{"compound": "Ga in place of one Nb atom in the top plane of the Nb(110) surface", "method": "RPBE on rescaled rev-vdW-DF2 geometries", "remark": "the same calculation in rev-vdW-DF2 missed its lab check on pure metals", "substitution energy (Ga taken from gaseous GaH3 minus 3/2 H2, Nb returned to solid Nb) [eV]": -2.27, "segregation energy (from the like site 4.6 Å deep, negative if this site is favored) [eV]": -0.44}
{"compound": "C in place of one Ti atom 1.0 Å below the Si-terminated C49-TiSi2(021) surface", "system": "axes a < c < b, C relaxes off the site", "method": "r²SCAN+rVV10 on rescaled rev-vdW-DF2 geometries", "remark": "the same calculation in rev-vdW-DF2 missed its lab check on pure metals; the real surface would probably be partly covered by its own adatoms; metastable, as a structure with a displaced host atom lies lower", "substitution energy (C taken from gaseous CH4 minus 2 H2, Ti returned to solid Ti) [eV]": 5.05, "segregation energy (from the like site 4.5 Å deep, negative if this site is favored) [eV]": -0.87}
{"compound": "Ta in place of one Si atom 2.5 Å below the Si-terminated tetragonal MoSi2(112) surface", "method": "BEEF-vdW on rescaled rev-vdW-DF2 geometries", "remark": "the same calculation in rev-vdW-DF2 missed its lab check on pure metals", "substitution energy (Ta taken from solid Ta, Si returned to solid Si) [eV]": 1.25, "segregation energy (from the like site 4.4 Å deep, negative if this site is favored) [eV]": -0.35}
{"compound": "Mg_Mo substitutional defect in the outermost plane of the stepped Mo(321) facet", "method": "r²SCAN+rVV10 on rescaled rev-vdW-DF2 geometries", "remark": "the same calculation in rev-vdW-DF2 missed its lab check on pure metals", "substitution energy (Mg taken from solid Mg, Mo returned to solid Mo) [eV]": -0.82, "segregation energy (from the like site 4.0 Å deep, negative if this site is favored) [eV]": -1.68}